Computed values

the mean of r²SCAN and BEEF-vdW predicts that O2 on Os(0001), with oxygen at 3/4 ML has an E$_{act}$ (O$_{2}$ diss.) of 0.52 eV, a dissociative adsorption energy of O$_{2}$ of -2.37 eV and a surface work function (WF) before interaction with the incident O$_{2}$ of 6.20 eV.
a tunnelling model on r²SCAN (our DFT code, unrelaxed) predicts that a-Ti$_{0.50}$Si$_{0.50}$/Si (contact sample 21, dopant: Se_Si, plane 2, site 1, NN: 4 Si) has a log₁₀(ρ$_{c}$ in Ω·cm²) of -9.52.
PET-MAD (a learned potential) predicts that a Σ11(332) grain boundary in Mo with O in hole 1 and O in hole 2 has an E$_{seg}$ per defect of -2.60 eV and an excess volume per unit grain boundary area of 0.510 Å.
a tunnelling model on r²SCAN (VASP, relaxed, k points: 6) gives a-Zr$_{0.50}$Si$_{0.50}$/Si (contact sample 1, dopant: Ga_Si, plane 4, site 1, NN: 4 Si) a log₁₀(ρ$_{c}$ in Ω·cm²) of -9.36.
OrbMol (a learned potential, on PBE0 structures) predicts that F2(H3SiO)Si-OH has a Si–O bond dissociation energy of 5.989 eV and a reaction energy ΔE with a single F atom of -0.887 eV.
LDA (CP2K, on a learned potential's structure) predicts that Mo Σ13(510) GB + S_i (site 1) + O_i (site 2) has a RA product of 1.096 fΩ m².
CCSD(T) (PySCF, jul-cc-pV(D+d)Z) gives H(H3C)2Si-OSiF3 a Si–O bond dissociation energy of 5.799 eV and a reaction energy ΔE with a single F atom of -0.539 eV.
PET-MAD (a learned potential) gives O hopping along Si¹⁺-CH2(for O)-Si³⁺ at a Si(001)/SiO2 interface, model B (across 31: Si-O-Si 167°) at +7.0% strain an energy after the jump minus energy before of -0.446 eV and a migration barrier E$_{m}$ of 2.83 eV.
PET-MAD (a learned potential) gives oxygen on Pd(111) at +3.6% strain an O adatom adsorption energy (1/4 ML) of -2.42 eV, a differential O chemisorption energy (1/4 → 1/2 ML) of -1.86 eV, an oxygen adsorption energy for the coverage step from 1/2 to 1 ML of -0.603 eV and a ν$_{⊥}$(O) at 1/4 ML of 418 1/cm.
PET-MAD (a learned potential, grain ang: 18, relaxed ang: 13) gives a Σ9(114) grain boundary in Cu with C at interstitial sites 1 and 2 an E$_{seg}$ per defect of 0.00187 eV, an E$_{GB}$ of 0.67 J/m² and an excess volume per unit grain boundary area of 0.544 Å.
a tunnelling model on r²SCAN (VASP, relaxed) predicts that P_Si at the a-Ti$_{0.50}$(Si,Ge)0.50/Si$_{0.5}$Ge$_{0.5}$ contact (sample 16, plane 1, site 1, nearest neighbours: 2 Ti, 3 Si) has a log₁₀(ρ$_{c}$ in Ω·cm²) of -8.90.
HSE06 + spin-orbit coupling gives the Sb-for-Si substitution in layer 2 of a-Ti$_{0.50}$Si$_{0.50}$/Si interface sample 17 (site 3, NN: 1 Ti + 4 Si) a segregation energy with respect to a bulk site of -0.674 eV and a shift in the Schottky barrier for electrons of -0.188 eV.